DFT results

Q: What does r2SCAN meta-GGA give for FeCrB2 in No. 109?
A: The volumetric mass density is 6.54 g/cc, the energy relative to the most stable decomposition products is 13 meV atom⁻¹, the cohesive energy is 5.47 eV atom⁻¹ and the DOS(EF) is 0.43 per eV per atom.

Q: What does r2SCAN meta-GGA give for CoMgGe in No. 62?
A: The volumetric mass density is 5.91 g/cc, the energy relative to the most stable decomposition products is 22 meV atom⁻¹, the cohesive energy is 3.63 eV atom⁻¹ and the DOS(EF) is 0.58 per eV per atom.

Q: What does r2SCAN meta-GGA give for Mn2Fe2Ge in I4/mmm?
A: The volumetric mass density is 7.60 g/cc, the energy relative to the most stable decomposition products is 130 meV atom⁻¹, the cohesive energy is 3.92 eV atom⁻¹ and the DOS(EF) is 0.41 per eV per atom.

Q: What does r2SCAN meta-GGA give for LaF3 in No. 139?
A: The volumetric mass density is 6.59 g/cc, the energy relative to the most stable decomposition products is 143 meV atom⁻¹ and the cohesive energy is 6.01 eV atom⁻¹.
In the lab, LaF3 (P-3c1) shows a density of 5.99 g/cm³ and a cohesive energy of 6.13 eV per atom (heats of formation).

Q: What does r2SCAN meta-GGA give for Eu2PtPCl in R3m?
A: The volumetric mass density is 7.91 g/cc, the energy relative to the most stable decomposition products is 32 meV atom⁻¹, the cohesive energy is 4.67 eV atom⁻¹ and the DOS(EF) is 0.36 per eV per atom.

Q: What does r2SCAN+rVV10 give for CoBaN in No. 123?
A: The volumetric mass density is 5.96 g/cc, the energy relative to the most stable decomposition products is -47 meV atom⁻¹ and the cohesive energy is 4.57 eV atom⁻¹.

Q: What does GGA-PBE give for AlNaCs2Sb2 in No. 72?
A: The volumetric mass density is 4.03 g/cc, the energy relative to the most stable decomposition products is -101 meV atom⁻¹ and the cohesive energy is 2.38 eV atom⁻¹.

Task: estimate the r2SCAN+rVV10 result for AlCsGe3O8 in No. 2.
Answer: volumetric mass density 5.02 g/cc, energy relative to the most stable decomposition products 25 meV atom⁻¹ and cohesive energy 5.25 eV atom⁻¹

Task: estimate the r2SCAN+rVV10 result for K3N in No. 123.
Answer: volumetric mass density 1.25 g/cc, energy relative to the most stable decomposition products 491 meV atom⁻¹, cohesive energy 1.50 eV atom⁻¹ and DOS(EF) 0.09 per eV per atom

Task: estimate the r2SCAN+rVV10 result for MnO2H2 in No. 19.
Answer: volumetric mass density 2.69 g/cc, energy relative to the most stable decomposition products 40 meV atom⁻¹ and cohesive energy 4.15 eV atom⁻¹
In the lab, MnO2H2 (trigonal, P-3m1) shows a density of 3258 kg/m³ (286 K).

Task: estimate the r2SCAN meta-GGA result for TlBiF4 in P21/m.
Answer: volumetric mass density 8.46 g/cc, energy relative to the most stable decomposition products 11 meV atom⁻¹ and cohesive energy 3.70 eV atom⁻¹

Q: What does vdW-DF-cx give for TlBr in No. 109?
A: The volumetric mass density is 6.75 g/cc and the energy relative to the most stable decomposition products is 46 meV atom⁻¹.
In experiments on TlBr (cubic, Pm-3m), the density is 7.56 g/cm³ (298 K).

Q: What does r2SCAN meta-GGA give for strontianite (SrCO3) in Pnma?
A: The volumetric mass density is 3.80 g/cc, the energy relative to the most stable decomposition products is -455 meV atom⁻¹ and the cohesive energy is 6.05 eV atom⁻¹.
In the lab, it shows a density of 3.7 g/cm³ (288 to 298 K).

Q: What does GGA-PBE give for TiAg2TeO6 in No. 146?
A: The volumetric mass density is 5.90 g/cc, the energy relative to the most stable decomposition products is -1 meV atom⁻¹ and the cohesive energy is 4.44 eV atom⁻¹.

Q: What does r2SCAN meta-GGA give for B4C in Cm?
A: The volumetric mass density is 2.54 g/cc, the energy relative to the most stable decomposition products is -42 meV atom⁻¹ and the cohesive energy is 6.60 eV atom⁻¹.
In experiments on B4C (R-3m), the density is 2.5 g/cm³ (bulk ceramic) and the cohesive energy is 3020 kJ/mol.

Task: estimate the r2SCAN meta-GGA result for Re2CaO6 in No. 12 (spin-unpolarized).
Answer: volumetric mass density 7.46 g/cc, cohesive energy 5.90 eV atom⁻¹ and DOS(EF) 0.18 per eV per atom